Within TASK, orthorhombic NaB15 (Imma, #74) (r²SCAN-relaxed geometry) is found to have a calculated band gap of 0.00 eV.